Computed values

Compound & Space group & Method & Remark & Formation enthalpy [eV per atom] \\
\hline
Cd$_2$HgTe$_4$Zn & Pmm2 & LDA & doubtful: it includes the strain energy of another functional's geometry & -0.31 \\
C$_{14}$H$_{14}$F$_2$N$_2$OZn & P-1 & LDA & doubtful: it includes the strain energy of another functional's geometry & -0.29 \\